crystal & symmetry & functional & calculated E$_{g}$ [eV] & lab value \\
\hline
LiZnP & F-43m & GW (G₀W₀@PBE) & 1.83 & band gap 2.04 eV (direct) \\